First-principles data

formula & case & theory & remark & energy to split into supported clusters of 3 and 2 atoms [eV] \\
\hline
Ti_5/CH$_{3}$–Si(111) (one CH$_{3}$ on each top-layer Si atom) & lowest-lying isomer found, unreacted with the support & DFT-PBEsol & the same calculation in r2SCAN+rVV10 missed its lab check; may include a change of the surface itself; includes a change of depth between the clusters; rests on an intact structure that is metastable against reacting with the surface & 2.79 \\